{"formula": "monoclinic Ag3In2(PO4)3", "sg": "C2/c", "case": "v_{Ag}^0 defect, 4e site (0, 0.5, 0.25), under Ag-rich conditions", "xc": "r2SCAN", "E_f (unrelaxed) [eV]": 0.66}
{"formula": "cubic BaPt2", "sg": "Fd-3m", "case": "v_{Pt}^0 defect, Pt-rich limit", "xc": "r2SCAN", "E_f (unrelaxed) [eV]": 1.75, "Δμ_tot [μ_B]": 0.0}
{"formula": "2H-gallium arsenide", "case": "v_{Ga}^0 defect, Ga-rich limit", "xc": "r2SCAN", "E_f (unrelaxed) [eV]": 3.82}
{"formula": "ZrMo2O8", "sg": "P-3m1", "case": "neutral Zr vacancy, Zr-rich", "xc": "r2SCAN+rVV10", "E_f (unrelaxed) [eV]": 20.14, "Δμ_tot [μ_B]": 2}
{"formula": "LaYCu2O2Te2", "sg": "P4mm", "case": "neutral Y vacancy, Y-rich", "xc": "r2SCAN", "E_f (unrelaxed) [eV]": 8.73}
{"formula": "cubic silver (Ag)", "sg": "Fm-3m", "case": "v_{Ag}^0 defect, Ag-rich limit", "xc": "r2SCAN", "E_f (unrelaxed) [eV]": 0.89, "Δμ_tot [μ_B]": 0.0}
{"formula": "B3 magnesium telluride", "case": "v_{Mg}^0 defect, Mg-rich limit", "xc": "r2SCAN+rVV10", "E_f (unrelaxed) [eV]": 4.62, "Δμ_tot [μ_B]": 2}
{"formula": "anti-Ruddlesden-Popper Ca4Sb2O", "case": "v_{Ca}^0 defect, Wyckoff 4c, x = 0, y = 0.5, z = 0, calcium-rich", "xc": "r2SCAN+rVV10", "E_f (unrelaxed) [eV]": 4.82, "Δμ_tot [μ_B]": 0.0}
{"formula": "KBa4Sb3O", "sg": "I4/mcm", "case": "neutral K vacancy, K-rich", "xc": "r2SCAN+rVV10", "E_f (unrelaxed) [eV]": 2.19, "Δμ_tot [μ_B]": 0.9}
{"formula": "HoTiGe", "sg": "P4/nmm", "case": "neutral Ge vacancy, Ge-rich", "xc": "r2SCAN", "E_f (unrelaxed) [eV]": 3.78, "change in total magnetic moment excluding 4f moments [μ_B]": -0.8}
{"formula": "heazlewoodite-type trinickel diselenide", "case": "v_{Ni}^0 defect, Ni-rich limit", "xc": "r2SCAN", "E_f (unrelaxed) [eV]": 0.36, "Δμ_tot [μ_B]": 0.0}
{"formula": "orthorhombic Fe13Ga3", "sg": "Amm2", "case": "v_{Fe}^0 defect, 4e site (0.5, 0.25, 0.28), under Fe-rich conditions", "xc": "r2SCAN", "E_f (unrelaxed) [eV]": 1.28, "Δμ_tot [μ_B]": -2.7}